First-principles data

r2SCAN predicts that LaCo₂Ga₂ in I4/mmm has a log moment slope with log volume of 1.89 and a hydrostatic bulk modulus of 81.3 GPa. r2SCAN predicts that Hf₄GaSi₃ in Pmm2 has an electrons per atom (filled shells, Hf 5d) of 3.2, a band centre from the Fermi level (filled shells, Hf 5d) of -2.40 eV, an electrons per atom (filled shells, Ga 4s) of 1.0, a band centre from the Fermi level (filled shells, Ga 4s) of -7.43 eV, an electrons per atom (filled shells, Ga 4p) of 2.4 and a band centre from the Fermi level (filled shells, Ga 4p) of -3.41 eV.